Computed values

Q: What does DFT (r2SCAN) give for Y4MgNi4H (Imm2) (no spin)?
A: The formation energy is -0.36 eV/atom.

Q: What does r2SCAN+rVV10 give for LiTaWO6 (R3)?
A: The formation energy is -2.69 eV/atom.

Task: estimate the DFT (r2SCAN) result for RhIrB2 (P-6m2).
Answer: formation energy -0.34 eV/atom

Q: What does r2SCAN+rVV10 give for BaCaPt (P4/nmm)?
A: The formation energy is -0.69 eV/atom.

Q: What does r2SCAN+rVV10 give for CuBS2 (I-42d)?
A: The formation energy is -0.46 eV/atom.

Q: What does DFT (r2SCAN) give for Mg4Cu3Sb4 (P-43m)?
A: The formation energy is -0.34 eV/atom.

Task: estimate the DFT (r2SCAN) result for LiCaH3 (R-3c).
Answer: formation energy -0.57 eV/atom

Task: estimate the DFT-PBEsol result for MgTc3Co3P4 (P-6m2).
Answer: formation energy -0.65 eV/atom

Task: estimate the DFT (r2SCAN) result for BaRh2B2 (Fddd).
Answer: formation energy -0.53 eV/atom

Task: estimate the DFT-PBEsol result for LuPa9 (P4/nmm).
Answer: formation energy 0.05 eV/atom

Task: estimate the r2SCAN+rVV10 result for La2O2Se (P-3m1).
Answer: formation energy -3.44 eV/atom

Task: estimate the DFT (r2SCAN) result for bismuth magnesium titanate (P2_1/c).
Answer: formation energy -2.23 eV/atom

Task: estimate the DFT (r2SCAN) result for CaHgO2 (R-3m).
Answer: formation energy -1.92 eV/atom

Task: estimate the DFT (r2SCAN) result for Mg2Hf3Pd2 (I4/mmm).
Answer: formation energy -0.44 eV/atom

Task: estimate the optB86b-vdW result for Sc2CBr2 (R-3m).
Answer: formation energy -1.39 eV/atom

Task: estimate the DFT (r2SCAN) result for HfSiAs (P4/nmm).
Answer: formation energy -0.75 eV/atom

Task: estimate the r2SCAN+rVV10 result for HfSnO4 (Cmmm).
Answer: formation energy -2.88 eV/atom

Task: estimate the DFT (r2SCAN) result for LaAsS (Pnma).
Answer: formation energy -1.90 eV/atom

Task: estimate the DFT (r2SCAN) result for C15 CuBe2.
Answer: formation energy -0.15 eV/atom

Q: What does DFT (r2SCAN) give for BaCdOS (P63mc)?
A: The formation energy is -1.90 eV/atom.

Q: What does rev-vdW-DF2 give for Rb2Pt (Fm-3m)?
A: The formation energy is 0.01 eV/atom.

Q: What does DFT (r2SCAN) give for TbNiCd (Cmcm)?
A: The formation energy is -0.42 eV/atom.

Q: What does r2SCAN+rVV10 give for cesium strontium iodide (Cmcm)?
A: The formation energy is -1.91 eV/atom.

Q: What does DFT (r2SCAN) give for LaRh3B2 (P6/mmm)?
A: The formation energy is -0.72 eV/atom.